First-principles data

## B2PSb (P-4m2, No. 115)
PBEsol results
remark: without LO-TO splitting
top zone-centre optical mode: 704 cm^-1

## RuWO5 (Amm2, No. 38)
PBEsol results
ΘD (elastic): 529.0 K